Computed values

- BN (space group F-43m), C on B's site next to S on N's site: r2SCAN meta-GGA (remark: C_B–S_N(0) can rearrange into a lower defect; C_B–S_N(-2) can rearrange into a lower defect; C_B–S_N(-2) has rearranged away from the named sites; C_B–S_N can rearrange into a lower defect) ε(-2/0) − E_v 4.90 eV
- distorted perovskite calcium hafnium sulfide, F incorporated on the S sublattice, 4c site (0.47, 0.25, 0.62): HSE06 hybrid DFT ε(0/+1) − E_v 2.34 eV, E_c − ε(0/+1) 0.00 eV
- β-trisilicon tetranitride, O interstitial adjacent to a vacancy on the Si sublattice: r2SCAN meta-GGA (remark: the host may rearrange around v_Si–O_i(-5); v_Si–O_i(-5) may not be converged; the host may rearrange around v_Si–O_i(-6); v_Si–O_i(-6) may not be converged; v_Si–O_i can rearrange into a lower defect) ε(-6/-5) − E_v 3.69 eV
- β-Ga2O3 (space group C2/m), Ge on Ga's site next to interstitial H: PBE0 ε(0/+2) − E_v 4.15 eV
- orthorhombic molybdic anhydride (space group #33), vacancy on the O sublattice, Wyckoff site 4a, x = 0.25, y = 0.77, z = 0.54: HSE06 hybrid DFT (remark: further charges may be stable) ε(+1/+2) − E_v 2.57 eV, E_c − ε(+1/+2) 0.51 eV
- lanthanum zirconium oxide pyrochlore, Nb incorporated on the Zr sublattice: HSE06 hybrid DFT ε(0/+1) − E_v 4.11 eV, E_c − ε(0/+1) 1.49 eV, ε(-1/0) − E_v 4.66 eV, E_c − ε(-1/0) 0.94 eV, ε(-2/-1) − E_v 4.69 eV, E_c − ε(-2/-1) 0.91 eV
- orthorhombic Cs4Mg3H10 (space group #64), native H interstitial: HSE06 hybrid DFT ε(-1/+1) − E_v 2.68 eV, E_c − ε(-1/+1) 1.58 eV
- RbDyS2 (space group R-3m), interstitial Rb: r2SCAN+rVV10 with HSE06 band edges (remark: 4f levels left out) ε(0/+1) − E_v 3.13 eV, E_c − ε(0/+1) 0.06 eV
- trigonal ordered Mg0.125Cd0.875O (space group #156), vacancy on the O sublattice, Wyckoff site 1b, x = 1/3, y = 2/3, z = 0.89: DD-RSH-CAM (remark: further charges may be stable) ε(0/+2) − E_v 1.76 eV, E_c − ε(0/+2) 0.45 eV
- tetragonal ordered CdTe0.5Se0.25S0.25 (space group #121), F incorporated on the Se sublattice: HSE06 hybrid DFT ε(0/+1) − E_v 1.36 eV, E_c − ε(0/+1) 0.01 eV
- R-diniobium pentoxide (space group #12), Li interstitial: HSE06 hybrid DFT ε(0/+1) − E_v 3.79 eV, E_c − ε(0/+1) 0.02 eV
- Cs(NH3)NH2 (space group Pnma), interstitial Cu: r2SCAN with HSE06 band edges ε(-1/+1) − E_v 3.62 eV, E_c − ε(-1/+1) 0.31 eV
- luzonite-type InGa3P4 (space group P-43m), Ni on Ga's site: HSE06 hybrid DFT ε(-1/0) − E_v 0.19 eV, E_c − ε(-1/0) 1.85 eV, ε(-2/-1) − E_v 1.66 eV, E_c − ε(-2/-1) 0.39 eV
- tetragonal ordered Mg0.5Cd0.5Te (space group #122), F incorporated on the Te sublattice: r2SCAN+rVV10 with HSE06 band edges ε(-1/+1) − E_v 1.53 eV, E_c − ε(-1/+1) 0.92 eV
- tetragonal zirconium(IV) silicate (space group #141), F incorporated on the O sublattice adjacent to Al incorporated on the Si sublattice: r2SCAN meta-GGA ε(-1/0) − E_v 5.28 eV
- clinoenstatite (magnesium metasilicate) (space group #14), P incorporated on the Si sublattice, 4e (0.05, 0.16, 0.82): HSE06 hybrid DFT ε(-1/+1) − E_v 4.90 eV, E_c − ε(-1/+1) 1.84 eV
- tetragonal ordered ZnTe0.5Se0.5 (space group #122), Li incorporated on the Zn sublattice: r2SCAN+rVV10 with HSE06 band edges ε(-1/0) − E_v 0.06 eV, E_c − ε(-1/0) 2.23 eV
- w-aluminium nitride, Zr incorporated on the Al sublattice adjacent to Mg incorporated on the Al sublattice: r2SCAN meta-GGA (remark: at or just beyond a band edge in HSE06) ε(-2/-1) − E_v 5.28 eV
- LiScO2 (space group I41/amd), Mg on Li's site: r2SCAN with HSE06 band edges (remark: further charges may be stable) ε(0/+1) − E_v 5.27 eV, E_c − ε(0/+1) 0.49 eV
- 4H-carborundum, native C interstitial adjacent to S incorporated on the C sublattice: HSE06 hybrid DFT (remark: S_C–C_i(+3) is lower with its parts further apart; the host may rearrange around S_C–C_i(+3); S_C–C_i(+2) is lower with its parts further apart) ε(+2/+3) − E_v 0.51 eV, E_c − ε(+2/+3) 2.63 eV
- MgZnS2 (space group P-4m2), Li on Mg's site: r2SCAN with HSE06 band edges ε(-1/0) − E_v 0.89 eV, E_c − ε(-1/0) 2.92 eV
- cubic ordered Mg0.75Zn0.25S (space group #215), Al incorporated on the Mg sublattice: r2SCAN with HSE06 band edges ε(0/+1) − E_v 4.02 eV, E_c − ε(0/+1) 0.08 eV
- monoclinic Y2ZnO4 (space group #12), Cl incorporated on the O sublattice, Wyck. 4i, x/a = 0.3, y/b = 0, z/c = 0.93: HSE06 hybrid DFT ε(-1/+1) − E_v 2.95 eV, E_c − ε(-1/+1) 1.68 eV
- RbDyO2 (space group R-3m), Rb vacancy: r2SCAN with HSE06 band edges (remark: further charges may be stable; 4f levels left out) ε(-1/0) − E_v 0.85 eV, E_c − ε(-1/0) 4.23 eV